crystal & space group & functional & result \\
\hline
orthorhombic CsZnTl$_4$ & Immm & r²SCAN & density ρ 7.95 g/cm3; energy relative to the most stable decomposition products 3 meV atom⁻¹; cohesive energy E$_c$ 1.85 eV atom⁻¹; total DOS at the Fermi energy 0.30 per eV per atom \\
rhombohedral Er$_2$SiI$_2$ & R$\bar{3}$m & HSE06+D3 & density ρ 6.86 g/cm3; energy relative to the most stable decomposition products -23 meV atom⁻¹ \\